## amorphous WO3 with 4.1 OH per nm² (a model of tungsten's native oxide) versus methylated amorphous SiO2 (a model of SiOCH), with 2.8 Si-CH3 and 1.4 OH per nm², initial uptake of bis(ethylcyclopentadienyl)ruthenium after the inhibitor bis(dimethylamino)dimethylsilane (100 Pa; a layer with a one-molecule gap in each cell wherever it stays, which leaves SiOCH with none), precursor pressure at the surface 10 Pa
transition-state theory on optB88-vdW//r2SCAN+rVV10 (no better than guessing on published processes) results
remark: r2SCAN+rVV10 missed its lab check on sticking probabilities; first steps on ideal surfaces, not a film's selectivity; one patch of a glass that a learned potential made; the slab may have a lower form; this approach missed its lab check on selectivity; uptake on SiOCH may be too high; uptake on oxidised W is rough
log₁₀ of the uptake selectivity ratio, oxidized W over SiOCH, at 250 °C: 4.0
log₁₀ of the uptake selectivity ratio, oxidized W over SiOCH, at 350 °C: 2.5